Computed values

Q: What does rev-vdW-DF2 give for an ordered monolayer of the alcohol C18H38O (R-OH → RO* + ½ H2, R = octadecyl) on bare W(110) (4.72 molecules per nm², 1 per cell) (remark: not checked against measurements)?
A: The average reaction energy per adsorbate (uncoated surface and gas as reference, negative = favourable) is -2.97 eV, the monolayer formation energy per unit area from the uncoated surface and the gas (negative if favourable) is -14.0 eV/nm² and the bare-substrate work function is 5.06 eV.

Task: estimate the LAK on r2SCAN geometries result for R3m InGaZnO$_{4}$ with 11.1% of the Ga atoms replaced by Tl (1.4×10²¹ cm⁻³) (gallium and zinc occupying different crystal layers, neutral dopant superlattice, r2SCAN cell parameters of the undoped host, SOC excluded) (remark: not checked against measurements).
Answer: impurity scattering potential for electrons (rms matrix element times cell volume) at q = 0.73 Å⁻¹ and 1.51 eV from the conduction band edge 190 eV Å³

Q: What does optB88-vdW//rev-vdW-DF2 give for on Rh(111), the step Rh(CH$_{3}$NC(CH$_{3}$)NCH$_{2}$)(a) → Rh(a) + CH$_{3}$NC(CH$_{3}$)NCH$_{2}$(a) (remark: the same calculation in rev-vdW-DF2 missed its lab check)?
A: The E$_{a}$ from the adsorbed reactant is 0.27 eV.

Q: What does r2SCAN meta-GGA give for an In atom (bonded to 6 O; 2.63 Å from the defect) at interstitial H (charge -1; as a hydroxyl; nearest metals Ga at 2.6 Å, In at 2.6 Å, Ga at 2.6 Å, In at 2.7 Å and Ga at 3.1 Å) in amorphous indium gallium zinc oxide with an atomic ratio of In:Ga:Zn = 2:2:1 (remark: not checked against measurements; a learned potential made the glass; it may ionize in a larger cell; metals trap two of the electrons, and in HSE06 such forms are almost never as stable as charge +1; without the cell's charged background, about 0.2 eV higher per unit of positive charge; with the core hole its sign may differ)?
A: The In 1s binding energy shift in the initial-state approximation, relative to the In mean in the pristine film is 0.09 eV and the initial-state chemical shift of the In 1s XPS binding energy from the same atom's defect-free value is 0.20 eV.